Simulation summary

crystal	space group	functional	result
Cr5B6	#65	r2SCAN	total magnetic moment per atom 0.0 μB/atom
TaRu (110) covered by α-W (110), lattice match 4	-	r²SCAN+rVV10	work of interfacial separation 6.19 J/m^2; smallest cross-interface atomic separation 2.59 Å; Φ(W) − Φ(TaRu) 0.163 eV